Task: estimate the BLYP result for Ru in Im-3m.
Answer: DOS near EF (about ±0.2 eV) 2.206 states/eV per atom and mean Fermi speed 3.379 10⁵ m/s

Task: estimate the AM05 result for ZrCSi in Fdd2 (at 1.5 GPa).
Answer: DOS near EF (about ±0.2 eV) 0.305 states/eV per atom

Task: estimate the DFT-PBE result for In2CO in P4/mmm ((001) in-plane biaxial strain of +2%).
Answer: DOS near EF (about ±0.2 eV) 0.160 states/eV per atom, mean Fermi speed 7.400 10⁵ m/s, ΔE vs. the undeformed cell 6.693 meV per atom and avg. in-plane stress (+ = tension) 3.930 GPa

Q: What does RPBE give for TaW in Cmmm?
A: The DOS near EF (about ±0.2 eV) is 0.767 states/eV per atom and the mean Fermi speed is 6.244 10⁵ m/s.

Task: estimate the DFT-r2SCAN result for CoMo in P-6m2.
Answer: DOS near EF (about ±0.2 eV) 0.991 states/eV per atom, mean Fermi speed 3.957 10⁵ m/s, spin polarization near EF -14.04 % and maximum spin magnetic moment on a single atom 1.046 μB

Task: estimate the DFT-PBE result for ZnPtSc2 in Fm-3m.
Answer: DOS near EF (about ±0.2 eV) 0.586 states/eV per atom and mean Fermi speed 4.437 10⁵ m/s

Task: estimate the RPBE result for gallium(III) antimonide in I-4m2 (-0.75% uniaxial strain parallel to [110]).
Answer: DOS near EF (about ±0.2 eV) 0.425 states/eV per atom, mean Fermi speed 11.27 10⁵ m/s, ΔE vs. the undeformed cell 0.366 meV per atom and σ_uniaxial (tensile > 0) -0.661 GPa

Q: What does WC give for anatase IrO2 in I41/amd?
A: The DOS near EF (about ±0.2 eV) is 0.585 states/eV per atom.

Q: What does DFT-PBE give for Nb3TaC4 in Cmmm ((001) in-plane biaxial strain of -2%)?
A: The DOS near EF (about ±0.2 eV) is 0.337 states/eV per atom, the ΔE vs. the undeformed cell is 19.46 meV per atom and the avg. in-plane stress (+ = tension) is -14.05 GPa.

Task: estimate the DFT-PBE result for Ti2NbHf2C5 in Imm2.
Answer: DOS near EF (about ±0.2 eV) 0.218 states/eV per atom

Q: What does PBE+D3 give for AlIn2N2As in P3m1?
A: The DOS near EF (about ±0.2 eV) is 0.272 states/eV per atom.

Task: estimate the DFT-r2SCAN result for Ba2TiRuO6 in P4/mmm.
Answer: DOS near EF (about ±0.2 eV) 0.135 states/eV per atom, spin polarization near EF -83.53 % and maximum spin magnetic moment on a single atom 1.123 μB